First-principles data

According to r2SCAN+D3(BJ), a neutral Bi vacancy (V$_\text{Bi}$) in C15 CsBi$_{2}$ (Cs-rich environment, 24 atoms per supercell) (remark: doubtful: it includes the strain energy of another functional's geometry) has a defect formation energy of 0.23 eV.
At the rev-vdW-DF2 level, a neutral W-on-Mo antisite defect (W$_\text{Mo}$) in trigonal ordered W$_{0.5}$Mo$_{0.5}$SeTe in No. 156 (24-atom supercell, elemental reference states) shows a defect formation energy of 0.50 eV.
At the GGA-PBEsol level, a neutral Hf vacancy (V$_\text{Hf}$) (site 3 of 3) in orthorhombic ordered Hf$_{0.75}$Zr$_{0.25}$ in No. 25 (Hf-rich environment, 32 atoms per supercell) shows a defect formation energy of 2.24 eV.
According to r²SCAN, a neutral O vacancy (V$_\text{O}$) (next to 1 Al and 1 Si) in sillimanite (Al$_{2}$SiO$_{5}$) (32-atom supercell, elemental reference states) has a defect formation energy of 6.06 eV.
According to SevenNet-l3i5+D3(BJ) (machine-learned potential), a neutral interstitial Cu atom (Cu$_\text{i}$) in monoclinic Ge1 N4 Si2 in No. 11 (28-atom supercell, elemental reference states) has a defect formation energy of 2.05 eV.
At the GGA-PBEsol level, a neutral Si vacancy (V$_\text{Si}$) (site 2 of 3) in trigonal C2 Si1 Ta1 in No. 156 (36-atom supercell, elemental reference states) shows a defect formation energy of 6.12 eV.
According to GGA-PBEsol, a neutral Ag vacancy (V$_\text{Ag}$) (site 1 of 4) in tetragonal Ag9 Au1 In2 in No. 123 (24-atom supercell, elemental reference states) (remark: doubtful) has a defect formation energy of 0.81 eV.
According to GGA-PBEsol, a neutral Te interstitial (Te$_\text{i}$) in triclinic ordered Sb$_{2}$Te$_{2.5}$Se$_{0.5}$ in No. 1 (30-atom supercell, elemental reference states) (remark: doubtful) has a defect formation energy of 1.71 eV.
At the LDA level, a neutral Ga vacancy (V$_\text{Ga}$) (next to 2 As and 2 P) in monoclinic ordered GaP$_{0.5}$As$_{0.5}$ in No. 5 (36-atom supercell, elemental reference states) (remark: doubtful: it includes the strain energy of another functional's geometry) shows a defect formation energy of 3.92 eV.
At the GGA-PBE level, a neutral N vacancy (V$_\text{N}$) (site 8 of 8) in monoclinic Hf1 N4 Si2 in No. 6 (28-atom supercell, elemental reference states) (remark: doubtful: it includes the strain energy of another functional's geometry) shows a defect formation energy of 4.67 eV.
At the MS2 level, a neutral Si vacancy (V$_\text{Si}$) in monoclinic Na2 O3 Si1 in No. 8 (36-atom supercell, elemental reference states) (remark: doubtful: it includes the strain energy of another functional's geometry) shows a defect formation energy of 11.94 eV.
According to GGA-PBEsol, a neutral Re-on-Ru antisite defect (Re$_\text{Ru}$) in hexagonal Re1 Ru3 in No. 194 (Re-rich environment, 24 atoms per supercell) has a defect formation energy of -0.08 eV.
At the GGA-PBEsol level, a neutral Zn interstitial (Zn$_\text{i}$) in trigonal S2 Se1 Zn3 in No. 156 (36-atom supercell, elemental reference states) shows a defect formation energy of 2.95 eV.
According to PBE+D3(BJ), a neutral O vacancy (V$_\text{O}$) (site 2 of 4) in monoclinic ordered Mg$_{0.75}$Zn$_{0.25}$O in No. 6 (32-atom supercell, elemental reference states) (remark: doubtful: it includes the strain energy of another functional's geometry) has a defect formation energy of 5.50 eV.
According to SevenNet-l3i5 (machine-learned potential), a neutral F vacancy (next to 2 Mg and 1 Zn) in MgZnF4 in Cmmm (under -2% of biaxial strain in the (001) plane ({001} on the underlying tetragonal axes), 24-atom cell, from the pure elements) has a defect formation energy of 5.91 eV.
According to SCAN, a neutral Li vacancy (V$_\text{Li}$) in β-LiAlH$_{4}$ (60-atom supercell, elemental reference states) (remark: doubtful: it includes the strain energy of another functional's geometry) has a defect formation energy of 4.06 eV.
At the MACE-MPA-0 (machine-learned potential) level, a neutral P interstitial (P$_\text{i}$) in triclinic Al3 As1 Ga3 P5 in No. 1 (24-atom supercell, elemental reference states) shows a defect formation energy of 2.89 eV.
According to PET-OMat-S+D3(BJ) (machine-learned potential), a neutral N vacancy (V$_\text{N}$) in cubic ordered Ga$_{0.25}$Al$_{0.75}$N in No. 215 (32-atom supercell, elemental reference states) has a defect formation energy of 4.13 eV.
At the GGA-PBEsol level, a neutral Zn vacancy (V$_\text{Zn}$) in ilmenite-type ZnGeO$_{3}$ (40-atom supercell, elemental reference states) shows a defect formation energy of 5.97 eV.
At the LDA level, a neutral Al vacancy (V$_\text{Al}$) (next to 1 As and 3 P) in rhombohedral ordered AlP$_{0.5}$As$_{0.5}$ in No. 160 (28-atom supercell, elemental reference states) (remark: doubtful: it includes the strain energy of another functional's geometry) shows a defect formation energy of 5.17 eV.
At the PET-OMat-S (machine-learned potential) level, a neutral S vacancy (V$_\text{S}$) (site 1 of 4) in trigonal Cd3 S2 Se1 in No. 156 (36-atom supercell, elemental reference states) shows a defect formation energy of 2.72 eV.
At the GGA-PBE level, a neutral Si-on-Ni antisite (site 3 of 3) in PdNi3Si4 in Pm (32-atom cell, from the pure elements) (remark: doubtful: it includes the strain energy of another functional's geometry) shows a defect formation energy of 2.76 eV.
At the GGA-PBEsol level, a neutral Zr vacancy (V$_\text{Zr}$) in MgCu2-type ZrZn$_{2}$ (Zr-rich environment, 24 atoms per supercell) shows a defect formation energy of 1.84 eV.
At the MACE-MPA-0 (machine-learned potential) level, a neutral Li interstitial (Li$_\text{i}$) in hexagonal LiO (O-rich environment, 32 atoms per supercell) shows a defect formation energy of 2.23 eV.
At the LDA level, a neutral interstitial H atom (H$_\text{i}$) in hexagonal Li3 N1 in No. 191 (+1% biaxial (0001) strain, 32-atom supercell, Li-rich conditions) (remark: doubtful: it includes the strain energy of another functional's geometry) shows a defect formation energy of 0.08 eV.
According to WC, a neutral Ge-on-Si antisite defect (Ge$_\text{Si}$) (next to 3 Ge and 1 Si) in monoclinic ordered Si$_{0.5}$Ge$_{0.5}$ in No. 8 (-2% biaxial strain in the (11-20) plane (cubic {110}), 32-atom supercell, Ge-rich conditions) (remark: doubtful: it includes the strain energy of another functional's geometry) has a defect formation energy of 0.11 eV.
According to r²SCAN, a neutral Ti-on-vanadium antisite defect (Ti$_\text{V}$) (site 1 of 2) in orthorhombic ordered Hf$_{0.5}$Ti$_{0.5}$VO$_{4}$ in No. 35 (24-atom supercell, elemental reference states) (remark: doubtful: it includes the strain energy of another functional's geometry) has a defect formation energy of -2.01 eV.
At the PET-OMat-S (machine-learned potential) level, a neutral Fe-on-Ni antisite defect (Fe$_\text{Ni}$) in monoclinic B2 Fe1 Ni1 in No. 12 (24-atom supercell, elemental reference states) shows a defect formation energy of -0.31 eV.
According to GGA-PBEsol, a neutral Fe interstitial (Fe$_\text{i}$) in cubic Fe in No. 225 (27-atom supercell, elemental reference states) (remark: doubtful: the cells may be in different spin or electronic states, so their differences needn't come from the stated change) has a defect formation energy of 4.92 eV.
According to revPBE, a neutral O vacancy (V$_\text{O}$) in cubic Cd1 O1 in No. 216 (O-rich environment, 32 atoms per supercell) (remark: doubtful: it includes the strain energy of another functional's geometry) has a defect formation energy of 1.82 eV.
According to optB88-vdW, a neutral Te-on-Pb antisite (site 2 of 3) in Pb5CdTe6 in P-1 (24-atom cell, from the pure elements) (remark: doubtful: it includes the strain energy of another functional's geometry) has a defect formation energy of 1.33 eV.
At the GGA-PBE level, a neutral Al-on-N antisite defect (Al$_\text{N}$) (site 1 of 2) in hexagonal Al1 Hf4 N3 in No. 194 (48-atom supercell, elemental reference states) shows a defect formation energy of 6.95 eV.